{"compound": "amorphous InGaZnO4 cooled from the melt at 270 K/ps", "system": "Zn atom (neighbours O at 1.95, 2.04 and 2.05 Å; H at 1.61 Å; nearest metal Zn at 2.75 Å; 1.61 Å from the defect) at an O vacancy holding two H (charge 0; as two H on metals; the missing O was bonded to 3 Zn; nearest metals Zn at 1.6 Å, Zn at 2.1 Å, Zn at 2.3 Å, Zn at 3.1 Å and In at 3.7 Å)", "method": "LAK ΔSCF on r2SCAN geometries", "remark": "not checked against measurements; a learned potential made the glass", "E_B(Zn 2p) − ⟨E_B(Zn 2p, defect-free film)⟩ [eV]": 0.07}